| Crystal | Symmetry | System | Theory | Result | observed |
|---|---|---|---|---|---|
| pyrochlore Nd2O7Zr2 | - | - | DFT-r2SCAN | density 6.30 g/cm^3; ΔE vs. competing phases -27 meV/atom | density 6270 kg/m³ |
| Ba3NaSbSn | Pmn21 | - | r²SCAN+rVV10 | density 4.72 g/cm^3; ΔE vs. competing phases 33 meV/atom; cohesive energy of the solid 3.24 eV per atom | - |
| ClF5H4 | P1 | - | r²SCAN+D4 | density 1.72 g/cm^3 | - |
| LiTi2N3 | Cmcm | - | DFT-r2SCAN | density 3.60 g/cm^3; cohesive energy of the solid 5.79 eV per atom | - |
| AuHSiY | P-3m1 | - | DFT-r2SCAN | density 8.36 g/cm^3; ΔE vs. competing phases 9 meV/atom; density of states at the Fermi energy 0.24 per eV per atom | - |
| B2CU | R-3m | - | DFT-r2SCAN | density 9.98 g/cm^3; ΔE vs. competing phases 1 meV/atom; cohesive energy of the solid 6.86 eV per atom; density of states at the Fermi energy 0.27 per eV per atom | - |
| Br6CaPb2 | P312 | - | rev-vdW-DF2 | density 4.90 g/cm^3 | - |
| Ca2S4Ti | Pnma | - | r²SCAN+rVV10 | density 2.39 g/cm^3; cohesive energy of the solid 5.10 eV per atom | - |
| CeMgNi4 | F-43m | - | DFT-r2SCAN | density 7.86 g/cm^3; ΔE vs. competing phases -40 meV/atom; cohesive energy of the solid 4.38 eV per atom; density of states at the Fermi energy 0.28 per eV per atom | - |
| B2Co2Y | I4/mmm | - | r²SCAN+rVV10 | density 6.51 g/cm^3; ΔE vs. competing phases -46 meV/atom; cohesive energy of the solid 5.92 eV per atom; density of states at the Fermi energy 0.30 per eV per atom | - |
| tetragonal scheelite BiVO4 | I41/a | no spin | r²SCAN+rVV10 | density 7.13 g/cm^3; cohesive energy of the solid 5.32 eV per atom | BiVO4 (pucherite, Pbcn): density 6.63 g/cm³ (calculated from unit cell, X-ray) |
| Y2PtTe2 | R-3m | - | r²SCAN+rVV10 | density 6.74 g/cm^3; ΔE vs. competing phases 364 meV/atom; cohesive energy of the solid 5.14 eV per atom; density of states at the Fermi energy 0.10 per eV per atom | - |